Simulation summary

- bare cubic TaN(100), distorted, surface Ta atom (bonded to 5 N, and to I of the adsorbate; 0.6 Å below the adsorbate-free surface's top heavy atom; one of 2 alike) beside reacted HI (split into I (on Ta) and H (on Ta)), coverage 0.65 per nm²: RPBE ΔSCF on r²SCAN+rVV10 geometries (remark: its lab check passed, but had no case like this; the thin slab distorts; the surface is metastable, as it has a lower form; the slab is probably too thin, so it may be 0.4 eV off; other products may be lower) binding energy offset of the tantalum 4f7/2 photoemission peak from the substrate's own peak -0.24 eV